DFT results

[r²SCAN] VTi2Si3C6 (P3m1, no. 156), +2% uniaxial strain along [11-20], other dimensions held: mean NN distance = 1.929 Å, shortest Si nearest-neighbour distance = 1.891 Å, d_max from Si to its first coordination shell = 1.945 Å